Calculations on Ag2CdGeSe2Te2(110) surface (space group #42) (9.2 Å thick film) with PBEsol yield a surface energy of 0.4 J/m². Calculations on UBN(100) surface (space group #63) (5.3 Å thick film) with PBEsol yield a surface energy of 2.8 J/m². With HISS, we obtain for intermetallic IrCo2NiGa4(11-20) surface (space group #166) (10.3 Å thick film) (remark: doubtful: it includes the strain energy of another functional's geometry) a surface energy of 1.3 J/m². Calculations on a (010) slab of indium gold arsenide InAuAs2 (space group #12) (7.4 Å thick film) with HSE06 (remark: doubtful: it includes the strain energy of another functional's geometry) yield a surface energy of 0.7 J/m². With PET-OMat-S (machine-learned potential), we obtain for intermetallic Mg2La8In(001) surface (space group #12) (15.2 Å thick film) a surface energy of 0.8 J/m². With HSE03+SOC, we obtain for a (100) slab of iridium rhodium germanide IrRhGe4 (space group #141) (8.3 Å thick film) (remark: doubtful: it includes the strain energy of another functional's geometry) a surface energy of 1.1 J/m². Calculations on a (11-20) slab of cesium ytterbium sulfide CsYbS2 (space group #166) (5.9 Å thick film) with SCAN+rVV10 (remark: doubtful: it includes the strain energy of another functional's geometry) yield a surface energy of 0.8 J/m². Calculations on the (010) surface of MgHg4Te5 (space group R3m) (6.9 Å film) with AM05 (remark: doubtful: it includes the strain energy of another functional's geometry) yield a surface energy of 0.2 J/m². With HISS, we obtain for a (11-20) slab of strontium nickel germanide SrNi2Ge (space group #166) (6.1 Å thick film) (remark: doubtful: it includes the strain energy of another functional's geometry) a surface energy of 1.2 J/m². Calculations on the (010) surface of Fe2Pt2PdNi (space group Cm) (7.6 Å film) with SevenNet-l3i5 (machine-learned potential) yield a surface energy of 1.8 J/m². With rVV10, we obtain for a (010) slab of indium aluminum phosphide InAl2P3 (space group #9) (17.8 Å thick film) (remark: doubtful: it includes the strain energy of another functional's geometry) a surface energy of 1.0 J/m². With mBEEF, we obtain for intermetallic ScRu2Bi(110) surface (space group #225) (6.8 Å thick film) (remark: doubtful: it includes the strain energy of another functional's geometry) a surface energy of 1.6 J/m².